Relaxed structures from a DFT study of these cases:
- methoxo(methyl)bis(methylcyclopentadienyl)hafnium adsorbed on bare amorphous HfO2
- the reaction Hf(MeCp)2Me(OMe) → Hf(MeCp)2(OMe)* + Me* (Hf(MeCp)2Me(OMe) = methoxo(methyl)bis(methylcyclopentadienyl)hafnium) on bare amorphous HfO2

They can include metastable forms and reference structures, such as a clean host or a free molecule. Learned potentials proposed many of the starting structures, and made any amorphous part.

A slab (C14H26Hf29O60), relaxed in r2SCAN+rVV10 with the first 49 atoms held:
129
Lattice="11.0452 0 0 -0.3012 10.8186 0 0 0 35" pbc="T T F"
H 3.936 6.808 6
O 4.146 7.474 6.655
H 0.503 1.544 7.021
H 2.618 3.776 7.006
O 1.034 0.885 7.479
O 1.971 3.436 7.627
H 6.892 8.544 7.691
O 1.544 9.102 7.87
O 9.528 8.735 8.066
Hf 3.057 7.979 8.209
H 4.377 10.627 8.22
O 2.018 6.307 8.3
O 4.565 9.685 8.312
O 6.901 8.256 8.61
Hf -0.088 9.996 8.558
O 10.165 4.413 8.75
Hf 2.333 1.742 8.914
O 4.261 1.958 8.916
Hf 1.026 4.792 8.981
H 6.879 6.044 8.958
O 9.872 0.572 9.287
O 6.962 5.309 9.578
O 7.57 2.533 9.751
Hf 8.725 8.243 9.782
O 1.72 0.124 9.932
Hf 5.617 9.168 10.042
O 1.548 3.061 10.13
Hf 8.717 4.309 10.109
O 3.958 7.954 10.117
Hf 5.618 2.347 10.356
O 9.403 6.454 10.39
O 10.53 9.066 10.431
O 5.564 0.263 10.567
Hf 8.797 1.012 10.78
O 7.66 9.826 10.836
O 0.983 5.385 10.872
O 5.046 4.194 10.951
O 6.887 7.56 10.973
O 9.74 2.813 11.216
Hf 6.206 5.764 11.69
O 1.466 8.172 11.661
Hf 0.732 10.249 11.7
Hf -0.152 6.857 11.828
Hf 0.517 3.438 11.92
O 7.726 4.499 11.956
O 4.279 2.08 12.061
O 6.846 1.814 12.203
Hf 3.387 7.977 12.179
O 5.192 9.052 12.168
O 9.943 0.16 12.276
O 4.159 6.137 12.339
O 0.979 1.483 12.352
O 10.317 5.061 12.614
O 2.829 10.227 12.553
Hf 5.145 0.315 12.67
Hf 7.362 8.706 12.735
Hf 3.944 3.962 12.767
O 9.403 8.074 12.82
O 2.001 4.167 13.137
O 6.746 6.887 13.419
O 6.675 10.437 13.543
Hf 7.429 3.104 13.637
O 5.746 4.408 13.663
O 0.465 9.854 13.702
Hf 10.745 1.035 13.984
O 0.473 6.909 13.962
O 3.048 8.148 14.237
O -0.066 3.11 14.25
O 8.772 1.67 14.358
O 4.483 0.258 14.611
Hf 10.417 5.148 14.589
O 3.732 2.996 14.651
O 8.416 4.688 14.683
Hf 10.207 8.538 14.728
Hf 2.32 10.151 14.692
O 7.967 8.658 14.9
O 1.542 1.131 15.009
O 6.299 2.391 15.174
Hf 1.845 3.146 15.232
Hf 7.579 6.479 15.187
Hf 7.688 10.789 15.198
Hf 2.14 6.757 15.443
O 9.706 10.443 15.394
O 3.607 5.477 15.496
O 9.572 6.773 15.658
Hf 5.134 4.144 15.782
O 0.983 5.05 15.775
O 1.094 8.722 15.926
O 6.342 5.672 16.393
Hf 5.004 1.028 16.467
O 6.743 0.098 16.64
O 2.911 10.528 16.731
O 4.739 2.84 17.206
C 1.61 2.794 17.444
H 9.776 8.307 17.379
O 2.492 7.308 17.469
H 0.523 2.645 17.577
H 10.555 0.143 17.662
H 2.101 1.892 17.825
Hf 1.811 9.296 17.837
H 3.057 5.392 18.023
H 1.881 3.619 18.108
C 10.348 8.788 18.159
H 5.453 9.146 18.247
H 4.267 6.659 18.339
C 10.582 10.175 18.324
C 3.202 6.42 18.352
H 0.151 6.059 18.507
H 6.198 0.908 18.734
C 4.809 9.806 18.811
C 5.293 0.365 18.977
C -0.083 8.083 19.215
H 2.807 6.518 19.364
C -0.122 6.602 19.416
H 4.013 2.948 19.486
C 3.619 9.426 19.506
C 0.297 10.339 19.498
H 9.916 6.283 19.693
H 0.927 0.468 19.891
C 4.273 0.863 19.854
H 3.484 8.427 19.908
C 0.549 9.047 20.037
H 0.551 6.29 20.215
C 3.17 10.616 20.197
C 4.148 2.268 20.331
H 5.053 2.586 20.857
H 1.109 8.826 20.933
H 2.38 10.665 20.927
H 3.304 2.378 21.013
